DFT results

crystal & space group & method & result \\
\hline
Cu2In3Si6As9 & P1 & hybrid DFT (HSE06) & calculated lowest direct bandgap 1.39 eV; ρ 4.82 g/cm³; formation energy ΔEcp relative to the most competing phases 33 meV per atom \\
CsCO2N4 & P-1 & hybrid DFT (HSE06) & calculated lowest direct bandgap 2.69 eV \\
Li2S2 (dilithium disulfide) & P42/mnm, #136 & DFT (r2SCAN) & calculated lowest direct bandgap 2.57 eV \\
Sn2AlAgP4 & I-4, #82 & hybrid DFT (HSE06) & calculated lowest direct bandgap 1.25 eV \\
CaSrSi & P4/nmm, #129 & hybrid DFT (HSE06) & calculated lowest direct bandgap 0.94 eV \\
HfNbHS4 & P3m1 & hybrid DFT (HSE06) & calculated lowest direct bandgap 2.15 eV \\
TlSeH & I4/m & DFT (r2SCAN) & calculated lowest direct bandgap 0.86 eV \\
LiInW2O8 & C2/c & hybrid DFT (HSE06) & calculated lowest direct bandgap 4.73 eV; calculated Eg (with SOC) 4.61 eV \\
CrP2H & R-3m & hybrid DFT (HSE06) & calculated lowest direct bandgap 0.88 eV \\
AgLuS2 & I41/amd, #141 & hybrid DFT (HSE06) & calculated lowest direct bandgap 3.39 eV; ρ 6.70 g/cm³; formation energy ΔEcp relative to the most competing phases 31 meV per atom \\
Ag2CaGeS4 & I222 & hybrid DFT (HSE06) & calculated lowest direct bandgap 1.58 eV \\
BiBa4NTe & I4mm, #107 & hybrid DFT (HSE06) & calculated lowest direct bandgap 1.03 eV \\